Task: estimate the RPBE result for the (010) facet of InScN2 (space group Pna21, no. 33) (10.6 Å thick film).
Answer: electron affinity 2.3 eV